r²SCAN predicts that PbBeS2 [P3m1, no. 156] has a conduction-band effective mass of 0.51 m₀.
GGA-PBE predicts that TiWO5 [Amm2, no. 38] (-4.5% biaxial (100) strain at constant perpendicular cell length) has a computed band-gap energy of 0.0 eV.
PBE+U gives CoFe2O4 [Fd-3m] (+1.5% biaxial strain in the (001) plane) a maximum site-projected spin moment of 4.212 Bohr magnetons.
AM05 predicts that VW3 [Cmmm, no. 65] ((010) in-plane biaxial strain of +2.4%) has a V/N of 15 A^3/atom.